Computed values

YRuAl in P-6m2, no. 187 / DFT (r2SCAN) / in-plane ρ$_0$ × λ (⊥ c): 9.026 10⁻¹⁶ Ω m² / c-axis resistivity scaling figure of merit (ρ$_{0λ}$): 25.32 10⁻¹⁶ Ω m²
FeSi2 in Fm-3m / DFT-PBEsol / minimum optical phonon frequency ω$_{min}$ at the Γ point (imaginary modes negative): 311.1 cm^-1
MgNb$_2$Ni$_3$ in P4/mmm, no. 123, under biaxial strain of +1.6% in the (001) plane, other dimensions fixed / DFT-PBEsol (remark: without LO-TO splitting) / highest Γ-point phonon frequency: 268 cm^-1
LaNiSn$_2$Ge in I4mm, no. 107 / DFT-PBEsol / elastic stiffness constant C$_{33}$: 134.7 GPa / elastic stiffness constant C$_{44}$: 34.90 GPa / free-carrier plasma energy averaged over all directions: 3.978 eV / bare in-plane plasma frequency ω$_p$,ab: 4.583 eV / c-axis Drude plasma frequency: 2.337 eV / mean ρ$_0$ × λ over crystal directions: 22.46 10⁻¹⁶ Ω m²
SrPdMg in P-6m2, no. 187 / hybrid DFT (HSE06) / density of states within about 0.2 eV of the Fermi energy: 0.373 states/eV per atom / average Fermi velocity: 7.829 10⁵ m/s
La2AlInO6 in R-3 / hybrid DFT (HSE06) / length of lattice vector a: 5.641 angstrom / cell length c: 13.48 angstrom / crystallographic density D$_x$: 6.916 g cm⁻³ / mean nearest-neighbour distance: 2.032 angstrom
Cd$_2$HgZnSe$_3$S in Pmm2, no. 25 / hybrid DFT (HSE06) / ΔH$_f$: -0.7 eV/atom
CsRbKBi in F-43m / PBEsol+D3 (remark: doubtful) / directionally averaged hole effective mass (harmonic mean): 0.645 m₀
Hf$_2$Zr$_2$CN$_3$ in Pmmm, no. 47 / DFT-PBEsol / density of states within about 0.2 eV of the Fermi energy: 0.298 states/eV per atom / Voigt–Reuss–Hill shear modulus: 176.9 GPa / polycrystalline Young's modulus (Hill): 436.0 GPa / polycrystalline Poisson's ratio ν (Hill average): 0.232 / polycrystalline longitudinal sound velocity: 6.969 km/s / transverse acoustic velocity v$_T$ in polycrystalline form: 4.117 km/s
Sc$_2$InAlN$_4$ in Pm, no. 6 / DFT-PBEsol / Voigt–Reuss–Hill shear modulus: 51.67 GPa / polycrystalline Young's modulus (Hill): 138.3 GPa / polycrystalline Poisson's ratio ν (Hill average): 0.338 / polycrystalline longitudinal sound velocity: 6.862 km/s / transverse acoustic velocity v$_T$ in polycrystalline form: 3.393 km/s
ZrWSSe$_3$ in P3m1, no. 156 / TM / computed band-gap energy: 0.0 eV
Ti$_2$ZnSn in P4/mmm, no. 123, at the lattice parameters of Ti$_2$ZnAl / DFT (r2SCAN) / density of states within about 0.2 eV of the Fermi energy: 0.753 states/eV per atom / average Fermi velocity: 3.362 10⁵ m/s / free-carrier plasma energy averaged over all directions: 4.228 eV / bare in-plane plasma frequency ω$_p$,ab: 4.628 eV / c-axis Drude plasma frequency: 3.287 eV / mean ρ$_0$ × λ over crystal directions: 10.75 10⁻¹⁶ Ω m²
SrPbLaTaO6 in Cm / DFT (r2SCAN) (remark: without LO-TO splitting) / highest Γ-point phonon frequency: 771 cm^-1
HfZr3P2 in I4mm / hybrid DFT (HSE06) / minimum optical phonon frequency ω$_{min}$ at the Γ point (imaginary modes negative): 103.0 cm^-1
Zr$_2$P$_2$S in I4/mmm, no. 139 / hybrid DFT (HSE06) / computed band-gap energy: 0.0 eV
AgCd2AlTe4 in I-42m, +3% biaxial strain in the (001) plane / hybrid DFT (HSE06) / computed minimum direct band gap: 1.638 eV / strain-induced change in total energy: 7.666 meV per atom / average in-plane stress (σ$_{xx}$ + σ$_{yy}$)/2 (tensile > 0): 1.210 GPa
LuIr in P6$_3$/mmc, no. 194, +2.4% uniaxial deformation along [0001], cell otherwise fixed / N12 / computed band-gap energy: 0.0 eV
CoB in Pnma, -1.6% biaxial strain in the (001) plane / r2SCAN+rVV10 / density of states within about 0.2 eV of the Fermi energy: 0.156 states/eV per atom / strain-induced change in total energy: 6.749 meV per atom / average in-plane stress (σ$_{xx}$ + σ$_{yy}$)/2 (tensile > 0): -9.211 GPa
CoNi$_3$Al$_2$ in P2/m, no. 10 / DFT-PBEsol / net magnetization: 0.3 μB per atom
Ca$_2$ZnNAs in P2$_1$/m, no. 11 / DFT (r2SCAN) / effective mass of electrons: 0.72 m₀
LiCuHfBr$_6$ in R3, no. 146 / r2SCAN+D3(BJ) / minimum optical phonon frequency ω$_{min}$ at the Γ point (imaginary modes negative): 49.51 cm^-1
TiNbRu$_2$ in Cmcm, no. 63 / PET-OMat-S (machine-learned potential) / B$_0$: 215 GPa
Hf2ZrRh in P4/mmm, +1.6% uniaxial strain along [110], other dimensions held / hybrid DFT (HSE06) / minimum optical phonon frequency ω$_{min}$ at the Γ point (imaginary modes negative): 71.62 cm^-1
RuIr$_3$Ga$_4$ in Im-3m, no. 229 / DFT (r2SCAN) / B$_0$: 246 GPa
Zn$_2$GeSiN$_4$ in I-42m, no. 121 / optB86b-vdW / computed minimum direct band gap: 1.804 eV
Ca$_6$TiO$_8$ in Fm-3m, no. 225 / RS-DDH / computed minimum direct band gap: 6.200 eV
Na$_2$HfTeO$_6$ in R-3, no. 148 / DFT-PBEsol / Debye characteristic temperature from elastic data: 510.4 K
KN2P in Fd-3m, #227 / TASK (remark: doubtful) / effective mass of electrons: 0.47 m₀
SrIr2As2 in I4/mmm / hybrid DFT (HSE06) / density of states within about 0.2 eV of the Fermi energy: 0.342 states/eV per atom
AuSbS$_2$ in Pm, no. 6 / rev-vdW-DF2 / Voigt–Reuss–Hill shear modulus: 8.90 GPa / polycrystalline Young's modulus (Hill): 23.27 GPa / polycrystalline Poisson's ratio ν (Hill average): 0.307
Y$_2$MoO$_2$ in I4/mmm, no. 139 / hybrid DFT (HSE06) (remark: not the ground state) / average volume per atom: 19 Å³ per atom
Ga5AlN2P4 in P3m1, +1.6% biaxial strain in the (11-20) plane, other dimensions held / PET-OMat-S+D3(BJ) (machine-learned potential) / strain-induced change in total energy: 6.411 meV per atom / average in-plane stress (σ$_{xx}$ + σ$_{yy}$)/2 (tensile > 0): 3.567 GPa